DFT results

a single Si adatom on bare InAs(110)
functional: r2SCAN+rVV10
remark: a lower site may have been missed
minimum adatom–As distance at the TS of the lowest-barrier hop: 2.37 Å
z_TS − z_top(clean) for the lowest-barrier hop: 1.51 Å
q_Bader(TS), lowest-barrier hop: 0.38 e
unsigned Hirshfeld spin moment of the adatom in the transition state for the easiest hop: 0.00 Bohr magnetons